Crystal, Case, Method, Remark, Binding energy E_b of the oxygen 1s level with respect to the vacuum level of the surface without adsorbates (calibrated to one measured line) [eV], O 1s core-level shift with respect to the substrate line [eV]
(101)-oriented α-cristobalite SiO2 with a single-silanol surface concentration of 4.9 × 10¹⁴ cm⁻², "surface O atom (bonded to H and Si, and to Fe of the adsorbate; level with the adsorbate-free surface's top heavy atom) beside the adsorbed product of the step O-Fe(C5H5)* + O3 → O-Fe(C5H5O3)* (earlier: FeCp2 binds at O-H and loses Cp as CpH), adsorbate coverage of 0.61 per nm²", HSE06 ΔSCF on r²SCAN+rVV10 geometries, "its lab check passed, but had no case like this; the product may have lower forms; less sure, as electrons probably drifted into a level that the hole pulls down", 539.37, 1.42